Relaxed structures from a DFT study of these cases:
- W on Ga's site with added F near the interface of amorphous HfO2 on amorphous InGaZnO4
- W on Ga's site near the interface of amorphous HfO2 on amorphous InGaZnO4

They can include metastable forms and reference structures, such as a clean host or a free molecule. Learned potentials proposed many of the starting structures, and made any amorphous part.

A periodic cell (FGa19Hf40In20O160WZn20, charge +2), relaxed in r2SCAN:
261
Lattice="11 0 0 0 11 0 0 0 26.3517" pbc="T T T"
O 7.857 1.04 0.025
O 6.033 8.436 0.074
In 1.727 9.346 0.19
O 5.178 0.119 0.444
O 4.391 5.719 0.439
Ga 0.896 4.382 0.703
O 3.426 8.29 0.67
In 9.495 2.202 0.813
Zn 5.198 2.049 0.924
O 10.409 5.64 0.916
O 0.237 8.012 1.102
Zn 6.974 7.525 1.524
O 7.625 9.795 1.52
O 7.185 5.47 1.571
In 4.84 9.599 1.786
In 9.706 9.62 1.795
O 0.759 10.334 1.848
In 1.9 1.085 1.868
Zn 7.231 0.62 1.989
O 0.826 2.917 2.012
O 1.842 5.421 1.996
O 3.672 2.197 2.18
Ga 8.966 5.555 2.197
In 3.632 6.635 2.177
O 8.805 7.497 2.193
O 6.616 2.475 2.257
Ga 0.65 6.826 2.462
O 9.232 0.941 2.617
O 9.229 3.732 2.64
Zn 6.08 4.268 2.613
O 5.36 7.79 2.746
O 3.237 10.503 2.827
Zn 2.884 3.796 2.875
O 1.987 7.863 3.174
O 4.495 4.872 3.425
O 5.877 10.909 3.39
Ga 1.658 9.674 3.529
Zn 4.279 1.016 3.682
Zn 8.092 2.461 3.702
O 10.454 6.031 3.674
In 0.088 3.925 3.762
O 10.277 9.339 3.909
O 1.245 0.651 4.076
O 7.601 6.074 4.247
In 9.091 7.658 4.39
In 10.208 0.429 4.54
O 1.969 4.054 4.614
In 5.805 7.264 4.701
Ga 6.881 10.435 4.823
O 3.733 6.793 4.933
O 6.794 3.193 4.995
O 7.327 8.696 5.021
O 8.215 0.71 5.23
O 10.277 2.642 5.163
O 3.77 1.843 5.37
O 2.082 9.497 5.409
In 3.709 4.758 5.493
Ga 7.28 4.824 5.55
In 2.069 0.695 6.041
Ga 3.004 8.039 5.996
Zn 5.459 2.189 6.098
O 5.991 0.143 6.304
O 5.802 5.653 6.269
O 8.867 5.03 6.47
O 10.98 10.812 6.488
O 9.937 7.515 6.58
O 4.746 8.495 6.671
Zn 0.489 8.934 6.78
Ga 10.708 2.999 6.873
Ga 7.775 1.047 7.054
O 1.808 7.458 7.263
O 0.273 4.786 7.423
Ga 4.893 10.174 7.419
O 1.075 1.969 7.583
O 3.469 4.628 7.57
W 9.901 6.005 7.607
O 6.527 2.303 7.726
Zn 5.382 6.923 7.653
O 3.168 10.782 7.674
O 9.246 2.283 7.789
O 8.49 10.649 8.024
Zn 2.019 5.782 8.149
In 10.432 0.415 8.443
F 7.195 7.537 8.39
O 0.653 9.568 8.826
O 8.698 5.317 8.9
O 5.736 10.444 9.002
In 7.824 3.38 9.08
Zn 2.044 2.285 9.178
O 10.554 6.796 9.223
Ga 2.429 10.059 9.23
Ga 4.301 4.526 9.308
O 4.657 6.483 9.316
In 7.56 9.386 9.328
Zn 5.488 1.386 9.478
O 3.951 2.691 9.551
O 3.646 8.907 9.969
O 6.105 4.457 10.086
O 2.488 5.452 10.093
Ga 10.981 8.436 10.148
O 2.147 0.493 10.285
O 7.169 1.853 10.335
O 10.143 0.891 10.399
O 9.28 8.999 10.539
Ga 3.176 7.187 10.634
Ga 9.524 5.553 10.695
In 6.309 6.561 10.698
O 1.347 2.802 10.909
O 8.835 3.818 10.979
O 6.44 8.726 10.979
O 1.449 7.936 11.139
Ga 4.89 9.833 11.114
O 4.988 0.649 11.3
In 8.425 0.703 11.475
O 8.216 6.522 11.501
Zn 0.674 0.554 11.601
In 3.365 1.874 11.595
Ga 1.657 4.456 11.611
Zn 6.883 3.348 11.811
O 10.977 5.28 11.795
O 4.522 6.733 11.936
O 3.413 3.94 12.194
In 8.662 8.419 12.547
O 0.178 9.863 12.526
In 9.926 3.228 12.642
O 4.23 9.389 12.787
Ga 4.428 5.206 12.947
O 7.89 2.102 13.01
Ga 1.055 8.297 13.016
O 8.085 10.428 13.022
O 10.738 1.446 13.185
O 6.177 4.559 13.177
O 2.56 0.966 13.281
O 10.387 7.465 13.433
O 1.999 6.629 13.462
O 0.995 3.848 13.553
Zn 5.526 8.285 13.556
Zn 7.735 5.8 13.845
O 7.217 7.606 13.761
O 9.335 4.642 14.045
Zn 10.223 10.65 13.98
Hf 0.198 5.718 14.183
Zn 3.273 10.309 14.152
Hf 1.395 2.058 14.499
Hf 7.38 0.949 14.689
O 1.851 8.836 14.716
O 4.239 5.487 14.768
O 5.614 2.238 15.088
Hf 2.981 7.111 15.288
O 4.702 8.195 15.341
Hf 5.657 4.212 15.441
O 8.929 10.854 15.424
O 0.631 0.294 15.502
O 6.023 10.794 15.726
O 8.377 2.346 15.771
O 2.836 2.606 15.824
O 7.313 5.213 15.761
O 1.622 5.631 15.838
O 0.026 2.779 15.907
O 10.179 6.005 15.959
O 3.283 10.735 16.04
Hf 9.183 4.244 16.253
Hf 4.492 1.236 16.536
Hf 9.967 1.139 16.594
Hf 1.295 9.729 16.722
Hf 5.841 9.014 16.807
O 7.519 8.026 16.908
O 2.392 7.841 17.13
O 10.804 8.25 17.128
O 5.332 4.256 17.351
Hf 1.758 3.349 17.487
Hf 0.595 6.407 17.478
O 10.879 4.314 17.664
O 10.481 10.59 17.824
O 5.088 7.385 17.919
O 5.837 1.452 18.024
O 8.301 4.582 18.006
Hf 6.753 6.083 18.146
Hf 9.033 8.74 18.127
O 3.451 2.255 18.246
O 9.32 1.967 18.316
O 2.239 10.249 18.347
O 5.078 9.914 18.519
O 7.94 10.382 18.54
O 1.012 1.969 18.649
O 2.112 5.129 18.558
Hf 3.537 8.481 19.012
Hf 5.196 3.195 19.154
O 8.122 7.164 19.184
Hf 9.834 3.762 19.334
O 10.589 6.105 19.328
Hf 9.667 0.402 19.647
Hf 6.302 0.245 19.737
Hf 2.545 0.827 19.677
O 5.854 5.259 19.703
O 1.655 7.749 19.669
O 9.971 8.92 19.968
O 6.831 2.482 20.144
O 4.544 1.271 20.359
Hf 1.39 5.747 20.388
O 0.512 0.156 20.609
O 8.654 4.772 20.575
O 2.985 9.907 20.602
O 0.434 4.015 20.734
O 4.259 7.582 20.652
O 9.693 2.18 20.768
O 4.136 3.832 20.777
O 8.096 0.163 20.905
Hf 9.26 6.699 20.913
Hf 0.795 9.108 21.025
O 2.262 1.984 21.37
O 5.97 9.923 21.432
Hf 4.672 5.713 21.58
Hf 7.496 3.54 21.707
O 0.167 7.019 21.748
O 7.877 7.829 21.831
Hf 0.378 2.217 21.869
O 2.551 5.934 21.995
Hf 4.169 9.221 22.241
Hf 4.105 2.333 22.304
O 6.513 5.211 22.283
Hf 7.884 9.775 22.371
O 2.071 8.687 22.596
O 10.061 9.552 22.554
O 4.011 0.222 22.82
O 6.139 2.404 22.851
O 8.975 5.698 22.878
O 5.079 7.407 23.089
O 8.679 2.932 23.231
O 4.151 4.289 23.196
O 0.617 0.812 23.453
O 0.392 3.394 23.514
Hf 7.251 6.736 23.544
Hf 1.523 6.966 23.451
O 8.509 0.133 23.985
O 7.279 8.76 24.105
O 3.248 2.124 24.28
Hf 9.705 4.423 24.315
Hf 10.391 10.424 24.344
O 6.109 0.288 24.53
Hf 7.295 1.982 24.536
O 3.921 9.272 24.51
O 0.093 6.026 24.617
O 2.945 6.338 24.706
Hf 4.112 0.247 24.837
O 5.874 5.848 24.856
O 0.596 8.636 24.867
Hf 1.201 2.08 24.997
Hf 4.011 4.363 25.159
O 8.473 6.337 25.282
Hf 4.567 7.429 25.294
O 8.284 3.558 25.618
O 5.585 3.07 25.671
Hf 7.267 10.028 25.758
O 10.776 0.833 25.914
O 10.769 3.382 25.929
Hf 10.144 7.281 25.874
O 9.301 9.273 25.898
O 2.281 3.695 26.015
O 2.373 0.407 26.106
Zn 6.927 4.853 26.127

A periodic cell (FGa19Hf40In20O160WZn20, charge +2), relaxed in r2SCAN:
261
Lattice="11 0 0 0 11 0 0 0 26.3517" pbc="T T T"
O 7.851 1.042 0.045
O 6.018 8.426 0.1
In 1.702 9.34 0.221
O 5.16 0.103 0.463
O 4.363 5.721 0.451
Ga 0.879 4.37 0.712
O 3.403 8.284 0.689
In 9.495 2.19 0.843
O 10.395 5.632 0.891
Zn 5.197 2.037 0.951
O 0.19 8.007 1.125
O 7.605 9.792 1.536
O 7.154 5.443 1.636
Zn 6.927 7.502 1.558
In 4.813 9.59 1.82
In 9.673 9.604 1.822
In 1.872 1.086 1.871
O 0.717 10.338 1.863
Zn 7.226 0.615 2.03
O 0.774 2.896 2
O 1.812 5.407 2.017
O 3.644 2.197 2.178
Ga 8.969 5.526 2.16
In 3.606 6.613 2.209
O 8.751 7.455 2.224
O 6.601 2.455 2.303
Ga 0.624 6.817 2.482
O 9.212 3.71 2.613
O 9.207 0.933 2.656
Zn 6.076 4.231 2.716
O 5.32 7.761 2.779
O 3.189 10.509 2.83
Zn 2.88 3.79 2.905
O 1.947 7.872 3.18
O 5.828 10.915 3.399
O 4.476 4.85 3.468
Ga 1.605 9.685 3.537
Zn 4.238 1.022 3.687
O 10.416 6.002 3.667
Zn 8.102 2.481 3.76
In 0.052 3.888 3.773
O 10.236 9.315 3.929
O 1.191 0.687 4.096
In 9.036 7.629 4.389
O 7.611 6.018 4.538
In 10.17 0.411 4.578
O 1.923 3.998 4.62
In 5.729 7.204 4.749
Ga 6.832 10.402 4.822
O 3.623 6.739 4.898
O 7.249 8.663 4.861
O 6.784 3.175 5.05
O 10.157 2.67 5.185
O 8.186 0.637 5.277
O 3.744 1.852 5.378
O 2.01 9.52 5.392
In 3.605 4.735 5.567
Ga 7.17 4.766 5.79
Ga 2.837 7.988 5.921
In 2.045 0.697 6.051
Zn 5.451 2.105 6.094
O 5.978 0.062 6.344
O 5.596 5.577 6.336
O 10.951 10.772 6.527
O 4.519 8.477 6.606
O 9.73 7.487 6.657
Ga 10.603 3.081 6.906
Zn 0.448 8.944 6.883
Ga 7.749 0.943 7.104
O 1.646 7.449 7.224
O 8.337 4.785 7.271
O 10.87 4.847 7.433
Ga 4.9 10.063 7.456
O 1.014 2.01 7.582
O 3.196 4.66 7.636
Zn 5.246 6.984 7.646
F 6.774 8.29 7.565
O 6.488 2.221 7.737
O 3.192 10.814 7.668
O 9.21 2.187 7.794
W 9.488 6.199 7.867
Zn 1.637 5.742 8.177
O 8.499 10.634 8.168
In 10.44 0.478 8.445
O 8.106 6.726 8.918
In 7.817 3.425 8.98
O 0.66 9.661 8.974
Zn 2.084 2.327 9.132
O 5.724 10.401 9.067
In 7.629 9.14 9.244
Ga 2.471 10.1 9.215
Ga 4.175 4.584 9.295
O 4.699 6.455 9.34
O 10.604 6.485 9.321
Zn 5.54 1.382 9.414
O 3.981 2.721 9.538
O 3.655 8.891 9.925
O 6.154 4.423 10.067
O 2.476 5.469 10.152
O 2.268 0.54 10.293
O 7.229 1.929 10.302
O 10.182 0.729 10.463
O 9.169 4.001 10.524
O 9.268 8.908 10.646
In 6.394 6.452 10.713
Ga 3.177 7.204 10.653
Ga 0.082 9.107 10.663
Ga 9.753 5.742 10.844
O 1.341 2.812 10.893
O 6.488 8.605 10.914
Ga 4.984 9.832 10.99
O 1.475 7.957 11.208
O 5.159 0.669 11.314
In 8.354 0.624 11.374
Zn 0.79 0.87 11.596
In 3.502 1.848 11.576
Ga 1.735 4.414 11.68
O 8.275 6.379 11.706
Zn 6.698 3.242 11.757
O 4.56 6.733 11.948
O 0.076 5.256 11.981
O 3.519 3.908 12.149
O 0.304 9.912 12.407
In 9.838 3.252 12.469
In 8.62 8.374 12.637
O 4.288 9.438 12.689
O 7.934 2.132 12.894
Ga 4.445 5.212 12.961
O 8.12 10.437 13.004
O 6.183 4.514 13.139
Ga 1.143 8.271 13.071
O 2.588 0.986 13.236
O 10.763 1.558 13.175
O 2.075 6.611 13.514
O 10.453 7.503 13.455
Zn 5.482 8.233 13.475
O 1.193 3.863 13.606
Zn 7.768 5.743 13.773
O 7.171 7.568 13.817
Zn 10.259 10.735 13.871
O 9.414 4.584 14.012
Zn 3.344 10.315 14.105
Hf 0.266 5.675 14.194
Hf 1.454 2.079 14.504
Hf 7.41 0.943 14.643
O 1.911 8.846 14.714
O 4.287 5.482 14.783
O 5.644 2.224 15.061
Hf 3.028 7.095 15.33
O 4.711 8.223 15.299
O 0.637 0.264 15.435
Hf 5.697 4.193 15.44
O 8.966 10.857 15.356
O 8.406 2.333 15.723
O 7.367 5.168 15.685
O 6.084 10.8 15.715
O 2.89 2.608 15.838
O 0.088 2.761 15.926
O 1.661 5.608 15.88
O 10.203 5.985 15.94
O 3.32 10.751 15.995
Hf 9.206 4.231 16.236
Hf 4.522 1.238 16.532
Hf 9.991 1.127 16.558
Hf 1.309 9.732 16.707
Hf 5.861 9.008 16.779
O 7.53 8.009 16.914
O 2.399 7.856 17.138
O 10.813 8.248 17.116
O 5.392 4.257 17.353
Hf 1.778 3.358 17.493
Hf 0.596 6.403 17.483
O 10.889 4.314 17.668
O 10.515 10.598 17.796
O 5.084 7.377 17.881
O 5.859 1.451 18.029
O 8.307 4.595 17.979
Hf 9.045 8.73 18.13
Hf 6.754 6.087 18.168
O 9.342 1.966 18.282
O 3.477 2.265 18.25
O 2.271 10.274 18.318
O 5.106 9.903 18.499
O 7.968 10.384 18.517
O 2.117 5.137 18.575
O 1.038 1.987 18.668
Hf 3.544 8.488 19.01
Hf 5.214 3.193 19.164
O 8.118 7.175 19.204
Hf 9.832 3.756 19.324
O 10.582 6.12 19.325
Hf 9.68 0.398 19.629
Hf 6.313 0.238 19.734
Hf 2.559 0.836 19.678
O 5.848 5.272 19.712
O 1.656 7.761 19.672
O 9.982 8.954 19.957
O 6.845 2.487 20.157
O 4.559 1.266 20.362
Hf 1.381 5.758 20.393
O 0.524 0.158 20.6
O 8.642 4.765 20.559
O 4.263 7.582 20.646
O 2.994 9.91 20.594
O 0.42 4.026 20.735
O 9.702 2.171 20.751
O 4.155 3.823 20.79
O 8.106 0.148 20.89
Hf 9.251 6.682 20.928
Hf 0.793 9.116 21.03
O 2.268 1.988 21.377
O 5.973 9.921 21.432
Hf 4.663 5.715 21.593
Hf 7.5 3.546 21.729
O 0.157 7.025 21.75
O 7.887 7.827 21.85
Hf 0.38 2.222 21.868
O 2.544 5.937 21.999
Hf 4.171 9.221 22.248
Hf 4.11 2.33 22.32
O 6.503 5.211 22.294
Hf 7.885 9.777 22.378
O 2.072 8.691 22.596
O 10.058 9.555 22.561
O 4.012 0.218 22.831
O 6.142 2.409 22.867
O 8.954 5.674 22.875
O 5.071 7.397 23.093
O 8.687 2.917 23.241
O 4.14 4.286 23.209
O 0.603 0.814 23.453
O 0.39 3.395 23.515
Hf 1.518 6.972 23.457
Hf 7.235 6.736 23.561
O 8.496 0.135 23.991
O 7.254 8.767 24.112
O 3.242 2.118 24.293
Hf 9.693 4.42 24.328
Hf 10.378 10.428 24.355
O 3.922 9.265 24.516
O 6.097 0.3 24.557
Hf 7.296 1.981 24.554
O 0.078 6.032 24.604
O 2.932 6.336 24.711
Hf 4.1 0.238 24.856
O 5.865 5.85 24.881
O 0.589 8.639 24.88
Hf 1.188 2.078 24.998
Hf 3.994 4.36 25.174
O 8.463 6.348 25.282
Hf 4.551 7.425 25.318
O 8.258 3.575 25.621
O 5.569 3.078 25.703
Hf 7.246 10.026 25.779
O 10.767 0.829 25.918
O 10.75 3.372 25.926
Hf 10.132 7.287 25.866
O 9.282 9.273 25.904
O 2.263 3.692 26.02
O 2.356 0.396 26.115
Zn 6.873 4.828 26.18

A periodic cell (FGa19Hf40In20O160WZn20), relaxed in r2SCAN:
261
Lattice="11 0 0 0 11 0 0 0 26.3517" pbc="T T T"
O 7.907 1.111 0.047
O 6.04 8.449 0.08
In 1.715 9.359 0.239
O 4.369 5.736 0.398
O 5.198 0.148 0.464
O 3.431 8.305 0.644
Ga 0.843 4.351 0.702
O 10.351 5.583 0.755
In 9.606 2.12 0.922
Zn 5.218 2.094 1.005
O 0.209 7.978 1.109
O 7.17 5.424 1.547
Zn 6.91 7.443 1.513
O 7.635 9.843 1.508
In 4.875 9.602 1.798
In 1.888 1.075 1.924
In 9.688 9.56 1.859
O 0.759 10.301 1.897
O 0.709 2.856 1.976
O 1.812 5.404 1.964
Zn 7.255 0.655 2.056
Ga 8.984 5.512 2.068
In 3.633 6.612 2.148
O 3.634 2.221 2.198
O 8.736 7.451 2.161
O 6.561 2.465 2.414
Ga 0.693 6.848 2.484
O 9.203 3.703 2.603
O 9.25 0.903 2.684
O 5.326 7.77 2.749
O 3.266 10.526 2.813
Zn 2.923 3.831 2.925
Zn 6.229 4.323 2.881
O 2.045 7.875 3.129
O 5.883 10.863 3.401
O 4.5 4.924 3.451
O 10.429 6.009 3.525
Ga 1.769 9.668 3.597
Zn 4.327 1.038 3.693
Zn 8.17 2.431 3.825
In 0.03 3.902 3.793
O 10.16 9.245 3.937
O 1.243 0.596 4.11
O 7.374 5.908 4.271
In 8.987 7.51 4.367
In 10.21 0.322 4.615
O 1.921 4.052 4.591
In 5.66 7.131 4.722
Ga 6.86 10.315 4.839
O 3.594 6.751 5.035
O 7.233 8.553 5.008
O 6.909 3.135 5.142
O 10.216 2.606 5.189
O 8.206 0.574 5.258
O 3.764 1.877 5.365
O 2.186 9.474 5.45
In 3.63 4.713 5.596
F 9.309 5.353 5.708
Ga 7.288 4.781 5.778
In 2.07 0.703 6.086
Zn 5.466 2.138 6.112
Ga 3.001 7.996 6.186
O 5.963 0.043 6.304
O 5.651 5.519 6.324
O 0.037 10.744 6.54
O 9.888 7.592 6.573
O 4.774 8.386 6.79
Ga 10.586 3.135 6.92
Zn 0.459 8.894 6.931
Ga 7.747 0.941 7.075
O 1.752 7.496 7.439
Ga 4.909 10.089 7.47
O 0.992 2.034 7.582
O 3.164 4.562 7.64
O 8.046 4.851 7.597
O 10.805 4.878 7.653
W 9.336 6.256 7.657
Zn 5.7 6.874 7.719
O 3.203 10.789 7.707
O 6.45 2.142 7.783
O 9.177 2.204 7.767
Zn 1.63 5.679 8.141
O 8.509 10.596 8.086
O 7.647 7.254 8.213
In 10.418 0.492 8.441
In 7.786 3.35 9.05
O 0.613 9.676 9.012
Zn 2.058 2.365 9.123
O 5.786 10.316 9.055
In 7.635 9.126 9.237
Ga 2.433 10.096 9.249
Ga 4.181 4.571 9.276
O 4.659 6.461 9.279
O 9.996 6.648 9.315
Zn 5.497 1.329 9.417
O 3.951 2.706 9.562
O 3.617 8.901 9.979
O 6.084 4.43 10.123
O 2.428 5.453 10.123
O 2.207 0.549 10.305
O 7.135 1.907 10.373
O 10.074 0.841 10.457
Ga 3.117 7.185 10.593
O 9.074 3.939 10.656
In 6.271 6.477 10.743
O 9.203 9.039 10.732
Ga 0.032 9.086 10.682
O 1.281 2.815 10.887
Ga 9.642 5.681 10.869
O 6.469 8.613 10.999
Ga 4.951 9.783 11.046
O 1.414 7.924 11.198
O 5.08 0.613 11.282
In 8.248 0.504 11.355
Zn 0.695 0.891 11.546
In 3.455 1.841 11.565
Ga 1.669 4.424 11.645
O 8.175 6.39 11.696
Zn 6.641 3.226 11.792
O 0.055 5.342 11.942
O 4.465 6.721 11.949
O 3.433 3.898 12.181
O 0.315 9.932 12.411
In 9.753 3.165 12.511
In 8.551 8.362 12.662
O 4.249 9.417 12.752
O 7.87 2.076 12.931
Ga 4.373 5.202 12.964
Ga 1.118 8.284 13.068
O 8.117 10.43 13.102
O 10.763 1.53 13.22
O 6.115 4.495 13.179
O 2.622 1.012 13.285
O 2.035 6.629 13.531
O 10.418 7.531 13.475
Zn 5.459 8.223 13.51
O 1.116 3.875 13.589
Zn 7.713 5.721 13.75
O 7.133 7.548 13.881
Zn 10.219 10.709 13.868
O 9.373 4.586 13.997
Zn 3.313 10.333 14.13
Hf 0.223 5.691 14.163
Hf 1.445 2.102 14.486
Hf 7.415 0.928 14.671
O 1.879 8.857 14.733
O 4.244 5.49 14.793
O 5.644 2.226 15.099
Hf 2.992 7.102 15.333
O 4.684 8.215 15.34
Hf 5.66 4.199 15.437
O 8.974 10.853 15.416
O 0.653 0.287 15.462
O 8.433 2.339 15.721
O 7.337 5.161 15.69
O 6.065 10.8 15.738
O 2.891 2.624 15.841
O 0.103 2.784 15.94
O 1.635 5.606 15.876
O 10.178 5.995 15.928
O 3.316 10.746 16.029
Hf 9.185 4.242 16.223
Hf 4.513 1.243 16.549
Hf 10.012 1.142 16.564
Hf 1.303 9.747 16.713
Hf 5.845 9.016 16.789
O 7.514 8.011 16.924
O 10.793 8.261 17.108
O 2.377 7.857 17.151
O 5.375 4.285 17.363
Hf 1.769 3.376 17.478
Hf 0.572 6.413 17.462
O 10.876 4.333 17.668
O 10.518 10.608 17.809
O 5.077 7.397 17.91
O 5.864 1.476 18.039
O 8.296 4.599 17.971
Hf 9.036 8.746 18.128
Hf 6.747 6.1 18.156
O 9.329 1.965 18.285
O 3.472 2.278 18.256
O 2.26 10.287 18.335
O 5.098 9.931 18.506
O 7.955 10.393 18.526
O 2.106 5.154 18.566
O 1.029 2.008 18.665
Hf 3.538 8.513 19.017
Hf 5.218 3.217 19.167
O 8.118 7.187 19.202
Hf 9.828 3.748 19.31
O 10.584 6.158 19.314
Hf 9.688 0.401 19.633
Hf 6.319 0.261 19.737
Hf 2.557 0.858 19.684
O 5.843 5.302 19.709
O 1.661 7.79 19.69
O 9.978 8.991 19.95
O 6.851 2.525 20.173
O 4.566 1.292 20.367
Hf 1.377 5.779 20.379
O 8.636 4.774 20.52
O 0.537 0.175 20.601
O 4.264 7.611 20.646
O 3.009 9.945 20.601
O 9.724 2.177 20.735
O 0.407 4.054 20.733
O 4.149 3.847 20.78
O 8.111 0.175 20.895
Hf 9.253 6.679 20.914
Hf 0.789 9.138 21.033
O 2.271 2.013 21.384
O 5.987 9.938 21.428
Hf 4.664 5.741 21.58
Hf 7.527 3.583 21.744
O 0.151 7.043 21.741
O 7.917 7.844 21.848
Hf 0.381 2.251 21.88
O 2.544 5.958 21.979
Hf 4.125 2.355 22.318
O 6.5 5.239 22.277
Hf 4.182 9.258 22.251
Hf 7.902 9.791 22.378
O 2.078 8.719 22.591
O 10.077 9.567 22.551
O 4.043 0.258 22.835
O 8.936 5.628 22.835
O 6.167 2.455 22.881
O 5.07 7.427 23.075
O 8.766 2.879 23.189
O 4.14 4.309 23.195
O 0.612 0.826 23.448
Hf 1.525 6.993 23.442
O 0.435 3.415 23.517
Hf 7.242 6.756 23.555
O 8.528 0.145 23.994
O 7.244 8.803 24.094
O 3.259 2.145 24.292
Hf 9.707 4.428 24.312
Hf 10.407 10.421 24.361
Hf 7.365 1.991 24.533
O 3.957 9.307 24.494
O 6.133 0.334 24.559
O 0.079 6.049 24.551
O 2.937 6.362 24.688
O 5.87 5.884 24.85
Hf 4.138 0.276 24.873
O 0.618 8.649 24.874
Hf 1.208 2.061 25.003
Hf 3.964 4.372 25.159
O 8.474 6.435 25.215
Hf 4.565 7.453 25.287
O 8.203 3.661 25.487
O 5.53 3.105 25.729
Hf 10.147 7.296 25.839
Hf 7.281 10.056 25.781
O 10.825 0.77 25.928
O 10.718 3.309 25.901
O 9.303 9.28 25.884
O 2.23 3.711 25.998
O 2.395 0.416 26.12
Zn 6.773 4.777 26.159
